Relaxed structures from a DFT study of interstitial F at the 90° Shockley partial in Ge (Fd-3m)

They can include metastable forms and reference structures, such as a clean host or a free molecule. Learned potentials proposed many of the starting structures, and made any amorphous part.

The defect in the dipole's cell (FGe576), relaxed in r2SCAN:
577
Lattice="19.6666 -19.7399 -0.006 21.9507 19.7399 -0.0039 0 0 16.0607" pbc="T T T"
Ge 17.182 -13.56 0.047
Ge 24.104 -13.556 0.04
Ge 19.493 -12.738 0.037
Ge 26.372 -12.686 0.029
Ge 12.452 -10.288 0.033
Ge 19.46 -10.275 -0.007
Ge 14.791 -9.451 -0.003
Ge 10.132 -6.042 0.05
Ge 32.073 6.028 0.042
Ge 34.402 6.947 0.044
Ge 27.415 9.457 -0.004
Ge 29.755 10.289 0.029
Ge 15.838 12.696 0.031
Ge 22.714 12.747 0.038
Ge 18.106 13.567 0.041
Ge 25.026 13.568 0.048
Ge 21.936 -16.854 0.1
Ge 17.288 -16.023 0.092
Ge 7.801 -6.947 0.055
Ge 10.12 -3.519 0.072
Ge 33.168 -3.012 0.101
Ge 5.278 -2.868 0.115
Ge 36.932 2.878 0.097
Ge 9.039 3.03 0.117
Ge 32.067 3.502 0.052
Ge 4.54 3.729 0.102
Ge 18.005 16.021 0.095
Ge 24.921 16.031 0.094
Ge 20.275 16.866 0.102
Ge 39.622 -0.41 0.192
Ge 2.585 0.423 0.202
Ge 37.266 0.415 0.246
Ge 4.94 -0.408 0.269
Ge 32.704 -0.627 0.492
Ge 9.486 0.652 0.549
Ge 30.314 -0.653 1.462
Ge 11.861 0.667 1.492
Ge 16.443 -0.415 1.764
Ge 23.367 -0.401 1.844
Ge 18.802 0.412 1.828
Ge 25.709 0.431 1.794
Ge 29.776 -10.221 1.936
Ge 32.089 -7.088 1.931
Ge 25.23 -6.985 1.941
Ge 20.66 -6.163 1.943
Ge 27.53 -6.181 1.917
Ge 20.772 -3.699 1.903
Ge 27.591 -3.742 1.877
Ge 13.728 -3.63 1.899
Ge 29.905 -3.034 1.858
Ge 16.13 -2.865 1.893
Ge 23.102 -2.858 1.892
Ge 19.099 2.865 1.889
Ge 26.068 2.879 1.899
Ge 12.306 3.048 1.864
Ge 21.431 3.707 1.899
Ge 28.47 3.653 1.888
Ge 14.619 3.754 1.876
Ge 14.679 6.195 1.919
Ge 21.546 6.171 1.943
Ge 16.981 6.995 1.942
Ge 10.121 7.104 1.938
Ge 12.435 10.237 1.942
Ge 15.991 -12.748 2.048
Ge 22.954 -12.731 2.041
Ge 15.968 -10.274 2.009
Ge 22.916 -10.273 1.994
Ge 18.297 -9.456 1.996
Ge 11.287 -9.424 2.041
Ge 25.207 -9.431 1.982
Ge 18.331 -6.989 1.953
Ge 11.303 -6.914 2.045
Ge 34.361 -6.243 2.036
Ge 13.661 -6.116 1.959
Ge 28.538 6.131 1.964
Ge 7.85 6.259 2.049
Ge 30.902 6.917 2.034
Ge 23.876 6.997 1.951
Ge 17.003 9.441 1.984
Ge 30.919 9.427 2.039
Ge 23.911 9.464 1.996
Ge 19.294 10.284 1.995
Ge 26.24 10.282 2.008
Ge 19.255 12.742 2.042
Ge 26.215 12.755 2.049
Ge 18.48 -16.847 2.107
Ge 20.772 -16.019 2.1
Ge 13.666 -13.591 2.062
Ge 20.66 -13.56 2.051
Ge 6.59 -6.145 2.068
Ge 34.298 -3.81 2.093
Ge 6.51 -3.67 2.108
Ge 36.521 -2.884 2.105
Ge 8.828 -2.768 2.119
Ge 33.373 2.777 2.098
Ge 5.688 2.897 2.12
Ge 35.696 3.672 2.092
Ge 7.91 3.827 2.113
Ge 21.549 13.571 2.051
Ge 21.44 16.031 2.1
Ge 23.732 16.859 2.11
Ge 1.471 -0.416 2.203
Ge 40.74 0.428 2.191
Ge 36.149 -0.431 2.278
Ge 6.051 0.445 2.3
Ge 33.76 0.329 2.444
Ge 8.43 -0.325 2.486
Ge 12.925 -0.312 3.575
Ge 29.28 0.321 3.56
Ge 26.876 -0.41 3.748
Ge 15.322 0.424 3.747
Ge 19.912 -0.418 3.848
Ge 28.63 -9.44 3.947
Ge 28.632 -7.021 3.929
Ge 30.948 -6.32 3.927
Ge 24.115 -6.144 3.943
Ge 30.949 -3.918 3.891
Ge 17.279 -3.699 3.908
Ge 24.221 -3.683 3.902
Ge 19.637 -2.875 3.906
Ge 26.539 -2.858 3.876
Ge 12.558 -2.762 3.898
Ge 22.257 0.429 3.853
Ge 29.639 2.776 3.885
Ge 15.668 2.871 3.876
Ge 22.56 2.884 3.907
Ge 17.986 3.693 3.899
Ge 24.919 3.71 3.908
Ge 11.257 3.933 3.896
Ge 18.094 6.153 3.944
Ge 11.262 6.335 3.933
Ge 13.578 7.035 3.932
Ge 26.372 -12.687 4.045
Ge 12.453 -10.285 4.048
Ge 19.461 -10.273 4.008
Ge 26.34 -10.252 3.994
Ge 14.791 -9.451 4.013
Ge 21.772 -9.445 3.996
Ge 14.822 -6.966 3.971
Ge 21.805 -6.983 3.955
Ge 17.175 -6.166 3.955
Ge 25.029 6.178 3.957
Ge 20.404 6.993 3.954
Ge 27.381 6.983 3.971
Ge 13.58 9.454 3.952
Ge 20.437 9.456 3.997
Ge 27.413 9.464 4.015
Ge 15.871 10.265 3.995
Ge 22.748 10.284 4.008
Ge 29.754 10.29 4.045
Ge 15.838 12.701 4.044
Ge 21.938 -16.854 4.116
Ge 17.286 -16.021 4.105
Ge 17.181 -13.559 4.062
Ge 24.104 -13.556 4.055
Ge 19.494 -12.737 4.052
Ge 7.8 -6.945 4.07
Ge 10.132 -6.042 4.065
Ge 10.12 -3.519 4.088
Ge 33.171 -3.017 4.116
Ge 5.28 -2.868 4.129
Ge 36.928 2.877 4.115
Ge 9.039 3.03 4.132
Ge 32.084 3.523 4.072
Ge 4.541 3.729 4.117
Ge 32.073 6.046 4.055
Ge 34.406 6.95 4.061
Ge 22.715 12.747 4.052
Ge 18.106 13.569 4.054
Ge 25.027 13.57 4.061
Ge 18.003 16.025 4.109
Ge 24.923 16.032 4.107
Ge 20.275 16.866 4.116
Ge 39.622 -0.411 4.203
Ge 2.589 0.424 4.215
Ge 4.942 -0.407 4.283
Ge 37.264 0.416 4.263
Ge 32.72 -0.637 4.537
Ge 9.485 0.652 4.565
Ge 30.343 -0.65 5.496
Ge 11.86 0.667 5.508
Ge 16.439 -0.415 5.782
Ge 23.399 -0.401 5.843
Ge 18.795 0.413 5.847
Ge 25.762 0.424 5.785
Ge 32.089 -7.087 5.947
Ge 27.532 -6.178 5.932
Ge 20.777 -3.697 5.917
Ge 27.592 -3.737 5.893
Ge 13.728 -3.63 5.915
Ge 29.907 -3.032 5.877
Ge 16.129 -2.865 5.909
Ge 23.11 -2.855 5.906
Ge 19.095 2.866 5.906
Ge 26.075 2.876 5.907
Ge 12.306 3.049 5.879
Ge 28.48 3.639 5.908
Ge 21.427 3.709 5.917
Ge 14.618 3.754 5.893
Ge 14.679 6.194 5.936
Ge 15.969 -10.272 6.025
Ge 22.917 -10.272 6.009
Ge 29.776 -10.222 5.952
Ge 18.298 -9.454 6.011
Ge 25.208 -9.43 5.997
Ge 18.334 -6.987 5.968
Ge 25.231 -6.983 5.956
Ge 20.664 -6.161 5.958
Ge 13.661 -6.116 5.974
Ge 28.544 6.126 5.97
Ge 21.543 6.173 5.959
Ge 16.981 6.994 5.955
Ge 23.873 7 5.968
Ge 10.121 7.103 5.954
Ge 17.004 9.44 5.996
Ge 23.909 9.467 6.012
Ge 12.435 10.238 5.957
Ge 19.294 10.284 6.009
Ge 26.237 10.289 6.024
Ge 18.479 -16.847 6.12
Ge 20.771 -16.018 6.114
Ge 13.667 -13.588 6.079
Ge 20.661 -13.559 6.066
Ge 15.992 -12.746 6.064
Ge 22.955 -12.73 6.056
Ge 11.288 -9.424 6.057
Ge 11.303 -6.914 6.06
Ge 34.362 -6.245 6.051
Ge 6.589 -6.143 6.083
Ge 34.298 -3.812 6.113
Ge 6.509 -3.668 6.124
Ge 36.523 -2.885 6.122
Ge 8.828 -2.767 6.135
Ge 33.377 2.776 6.12
Ge 5.688 2.897 6.136
Ge 35.698 3.676 6.111
Ge 7.91 3.827 6.128
Ge 7.85 6.259 6.064
Ge 30.905 6.919 6.053
Ge 30.919 9.429 6.054
Ge 19.257 12.742 6.055
Ge 26.213 12.76 6.065
Ge 21.55 13.571 6.065
Ge 21.443 16.03 6.113
Ge 23.734 16.858 6.123
Ge 1.474 -0.416 6.214
Ge 40.745 0.428 6.201
Ge 36.162 -0.431 6.3
Ge 6.051 0.445 6.316
Ge 8.43 -0.324 6.502
Ge 33.778 0.332 6.477
Ge 12.923 -0.312 7.591
Ge 29.287 0.323 7.586
Ge 26.885 -0.409 7.768
Ge 15.319 0.424 7.764
Ge 28.633 -7.018 7.945
Ge 30.949 -6.316 7.943
Ge 30.953 -3.914 7.913
Ge 17.282 -3.698 7.922
Ge 24.226 -3.681 7.918
Ge 19.643 -2.874 7.921
Ge 26.545 -2.856 7.896
Ge 12.557 -2.762 7.914
Ge 19.925 -0.418 7.856
Ge 22.278 0.428 7.857
Ge 29.645 2.777 7.911
Ge 15.667 2.871 7.892
Ge 22.564 2.884 7.918
Ge 17.985 3.695 7.916
Ge 24.924 3.708 7.92
Ge 11.257 3.933 7.912
Ge 11.262 6.335 7.949
Ge 13.577 7.038 7.948
Ge 19.463 -10.272 8.024
Ge 26.34 -10.25 8.01
Ge 14.793 -9.449 8.028
Ge 21.774 -9.444 8.012
Ge 28.63 -9.438 7.962
Ge 14.824 -6.964 7.986
Ge 21.807 -6.981 7.97
Ge 17.177 -6.165 7.97
Ge 24.118 -6.142 7.959
Ge 18.093 6.156 7.96
Ge 25.031 6.176 7.969
Ge 20.403 6.994 7.97
Ge 27.383 6.981 7.98
Ge 13.579 9.458 7.968
Ge 20.437 9.457 8.013
Ge 27.413 9.464 8.024
Ge 15.874 10.259 8.007
Ge 22.748 10.284 8.025
Ge 21.936 -16.854 8.13
Ge 17.289 -16.019 8.12
Ge 17.184 -13.557 8.077
Ge 24.104 -13.556 8.07
Ge 19.496 -12.735 8.067
Ge 26.372 -12.686 8.06
Ge 12.454 -10.284 8.064
Ge 7.8 -6.943 8.085
Ge 10.131 -6.041 8.08
Ge 10.119 -3.519 8.103
Ge 33.176 -3.017 8.135
Ge 5.278 -2.868 8.145
Ge 36.934 2.878 8.133
Ge 9.039 3.03 8.148
Ge 32.09 3.523 8.094
Ge 4.54 3.729 8.132
Ge 32.075 6.047 8.074
Ge 34.408 6.951 8.079
Ge 29.754 10.294 8.06
Ge 15.843 12.691 8.054
Ge 22.714 12.748 8.069
Ge 18.108 13.567 8.068
Ge 25.026 13.57 8.079
Ge 18.01 16.022 8.122
Ge 24.921 16.032 8.124
Ge 20.279 16.865 8.128
Ge 39.635 -0.411 8.214
Ge 2.585 0.423 8.231
Ge 4.939 -0.407 8.299
Ge 37.286 0.419 8.277
Ge 32.735 -0.635 8.562
Ge 9.484 0.652 8.581
Ge 30.354 -0.645 9.523
Ge 11.858 0.667 9.524
Ge 16.443 -0.414 9.794
Ge 25.762 0.427 9.804
Ge 27.534 -6.173 9.95
Ge 20.78 -3.696 9.932
Ge 27.6 -3.732 9.914
Ge 13.729 -3.629 9.929
Ge 29.916 -3.026 9.902
Ge 16.13 -2.864 9.923
Ge 23.114 -2.854 9.923
Ge 23.402 -0.4 9.858
Ge 18.803 0.413 9.856
Ge 19.099 2.866 9.919
Ge 26.077 2.879 9.92
Ge 12.306 3.048 9.895
Ge 21.432 3.708 9.93
Ge 28.477 3.652 9.925
Ge 14.618 3.755 9.908
Ge 15.971 -10.271 10.041
Ge 22.918 -10.271 10.025
Ge 29.776 -10.22 9.968
Ge 18.299 -9.453 10.026
Ge 25.209 -9.427 10.012
Ge 32.085 -7.079 9.967
Ge 18.335 -6.986 9.983
Ge 25.233 -6.98 9.972
Ge 20.665 -6.16 9.973
Ge 13.662 -6.114 9.989
Ge 28.542 6.133 9.98
Ge 14.679 6.195 9.951
Ge 21.546 6.172 9.973
Ge 16.98 6.997 9.972
Ge 23.876 6.996 9.983
Ge 10.12 7.105 9.969
Ge 17.002 9.443 10.014
Ge 23.911 9.463 10.027
Ge 12.432 10.244 9.974
Ge 19.294 10.284 10.025
Ge 26.24 10.281 10.04
Ge 18.479 -16.847 10.137
Ge 20.771 -16.018 10.129
Ge 13.67 -13.588 10.096
Ge 20.661 -13.559 10.081
Ge 15.994 -12.745 10.079
Ge 22.955 -12.729 10.071
Ge 11.289 -9.422 10.073
Ge 11.303 -6.912 10.075
Ge 34.368 -6.259 10.059
Ge 6.589 -6.145 10.099
Ge 34.316 -3.835 10.117
Ge 6.508 -3.67 10.139
Ge 36.53 -2.888 10.132
Ge 33.385 2.772 10.141
Ge 35.703 3.675 10.129
Ge 7.909 3.827 10.144
Ge 7.849 6.26 10.08
Ge 30.904 6.927 10.067
Ge 30.919 9.434 10.067
Ge 19.255 12.741 10.071
Ge 26.214 12.755 10.08
Ge 21.549 13.572 10.082
Ge 21.44 16.031 10.13
Ge 23.732 16.859 10.14
Ge 8.827 -2.768 10.15
Ge 1.471 -0.415 10.233
Ge 40.741 0.428 10.221
Ge 5.687 2.897 10.151
Ge 36.18 -0.431 10.302
Ge 6.049 0.445 10.331
Ge 8.428 -0.325 10.517
Ge 33.811 0.326 10.492
Ge 12.926 -0.312 11.605
Ge 29.269 0.351 11.58
Ge 26.884 -0.407 11.789
Ge 15.323 0.424 11.777
Ge 30.962 -3.891 11.946
Ge 17.282 -3.697 11.936
Ge 24.231 -3.68 11.936
Ge 19.641 -2.873 11.934
Ge 26.551 -2.855 11.918
Ge 12.558 -2.762 11.929
Ge 19.923 -0.417 11.87
Ge 22.274 0.427 11.871
Ge 29.654 2.793 11.916
Ge 15.669 2.871 11.907
Ge 22.567 2.883 11.934
Ge 17.987 3.695 11.93
Ge 24.928 3.703 11.938
Ge 11.257 3.933 11.927
Ge 19.463 -10.272 12.039
Ge 26.341 -10.249 12.025
Ge 14.794 -9.446 12.043
Ge 21.774 -9.444 12.027
Ge 28.63 -9.434 11.978
Ge 14.825 -6.962 12.001
Ge 21.808 -6.981 11.986
Ge 28.634 -7.013 11.963
Ge 30.945 -6.296 11.962
Ge 17.177 -6.164 11.985
Ge 24.119 -6.141 11.975
Ge 18.094 6.155 11.975
Ge 25.034 6.172 11.986
Ge 11.261 6.335 11.964
Ge 13.577 7.037 11.962
Ge 20.404 6.993 11.985
Ge 27.388 6.971 12.001
Ge 13.579 9.457 11.981
Ge 20.437 9.456 12.028
Ge 27.415 9.456 12.043
Ge 15.872 10.265 12.026
Ge 22.748 10.283 12.039
Ge 21.936 -16.853 12.146
Ge 17.287 -16.022 12.135
Ge 17.183 -13.558 12.093
Ge 24.104 -13.555 12.086
Ge 19.495 -12.736 12.082
Ge 26.372 -12.685 12.075
Ge 12.457 -10.28 12.079
Ge 7.8 -6.947 12.101
Ge 10.131 -6.042 12.096
Ge 10.12 -3.519 12.118
Ge 33.21 -3.037 12.13
Ge 32.095 3.538 12.105
Ge 4.54 3.73 12.148
Ge 32.083 6.053 12.079
Ge 34.412 6.958 12.094
Ge 29.755 10.289 12.078
Ge 15.838 12.699 12.076
Ge 22.714 12.747 12.084
Ge 18.107 13.567 12.084
Ge 25.026 13.568 12.093
Ge 18.005 16.02 12.139
Ge 24.921 16.031 12.139
Ge 20.275 16.866 12.146
Ge 5.278 -2.868 12.161
Ge 39.625 -0.41 12.235
Ge 2.585 0.424 12.248
Ge 36.931 2.878 12.157
Ge 9.038 3.03 12.163
Ge 4.939 -0.408 12.315
Ge 37.271 0.413 12.302
Ge 32.73 -0.681 12.508
Ge 9.485 0.652 12.595
Ge 30.379 -0.469 13.547
Ge 11.86 0.667 13.538
Ge 16.444 -0.414 13.809
Ge 25.751 0.419 13.826
Ge 20.776 -3.697 13.946
Ge 27.629 -3.715 13.932
Ge 13.729 -3.63 13.945
Ge 29.936 -2.95 13.923
Ge 16.131 -2.864 13.938
Ge 23.107 -2.856 13.936
Ge 23.393 -0.402 13.872
Ge 18.803 0.412 13.872
F 31.166 1.305 13.948
Ge 19.1 2.866 13.934
Ge 26.081 2.87 13.94
Ge 12.306 3.049 13.909
Ge 28.487 3.627 13.948
Ge 21.432 3.707 13.945
Ge 14.619 3.754 13.922
Ge 22.918 -10.271 14.04
Ge 29.776 -10.221 13.982
Ge 18.3 -9.452 14.041
Ge 25.21 -9.426 14.028
Ge 32.087 -7.084 13.974
Ge 18.334 -6.986 13.998
Ge 25.236 -6.978 13.988
Ge 20.663 -6.161 13.987
Ge 27.536 -6.161 13.965
Ge 13.661 -6.116 14.004
Ge 28.548 6.112 14.003
Ge 14.679 6.195 13.965
Ge 21.546 6.171 13.988
Ge 16.981 6.996 13.987
Ge 23.877 6.996 13.997
Ge 10.121 7.104 13.983
Ge 17.002 9.443 14.029
Ge 23.911 9.463 14.042
Ge 12.433 10.241 13.986
Ge 19.294 10.284 14.04
Ge 20.77 -16.018 14.145
Ge 13.674 -13.585 14.11
Ge 20.661 -13.559 14.097
Ge 15.995 -12.741 14.094
Ge 22.955 -12.729 14.087
Ge 15.972 -10.268 14.055
Ge 11.287 -9.425 14.088
Ge 11.303 -6.915 14.091
Ge 34.362 -6.248 14.086
Ge 6.589 -6.145 14.114
Ge 34.304 -3.819 14.146
Ge 33.378 2.764 14.144
Ge 35.692 3.682 14.145
Ge 7.849 6.259 14.094
Ge 30.909 6.913 14.081
Ge 30.92 9.423 14.085
Ge 26.24 10.282 14.054
Ge 19.255 12.742 14.087
Ge 26.214 12.755 14.095
Ge 21.548 13.571 14.097
Ge 21.439 16.031 14.146
Ge 18.478 -16.847 14.152
Ge 6.509 -3.67 14.155
Ge 36.528 -2.891 14.152
Ge 8.827 -2.768 14.165
Ge 1.47 -0.416 14.249
Ge 40.739 0.427 14.238
Ge 5.687 2.897 14.166
Ge 7.91 3.827 14.159
Ge 23.731 16.858 14.155
Ge 36.151 -0.444 14.327
Ge 6.05 0.444 14.346
Ge 8.429 -0.325 14.532
Ge 33.777 0.322 14.456
Ge 12.926 -0.312 15.62
Ge 29.152 0.288 15.631
Ge 26.802 -0.432 15.844
Ge 15.323 0.424 15.792
Ge 30.95 -3.918 15.931
Ge 24.211 -3.696 15.949
Ge 19.64 -2.875 15.95
Ge 26.522 -2.875 15.925
Ge 12.558 -2.762 15.944
Ge 19.922 -0.419 15.886
Ge 22.272 0.427 15.887
Ge 15.669 2.871 15.922
Ge 22.566 2.882 15.949
Ge 17.987 3.694 15.945
Ge 11.257 3.933 15.942
Ge 26.34 -10.251 16.04
Ge 21.77 -9.449 16.042
Ge 28.63 -9.438 15.992
Ge 14.823 -6.966 16.016
Ge 21.8 -6.988 16.001
Ge 28.634 -7.018 15.973
Ge 30.95 -6.318 15.973
Ge 17.175 -6.166 16
Ge 24.108 -6.152 15.99
Ge 17.281 -3.698 15.952
Ge 29.62 2.729 15.956
Ge 24.926 3.705 15.95
Ge 18.094 6.155 15.99
Ge 25.034 6.173 16
Ge 11.262 6.335 15.979
Ge 13.578 7.037 15.977
Ge 20.404 6.993 16
Ge 27.388 6.973 16.013
Ge 13.579 9.457 15.996
Ge 20.437 9.456 16.043
Ge 15.872 10.262 16.042
Ge 22.748 10.283 16.054
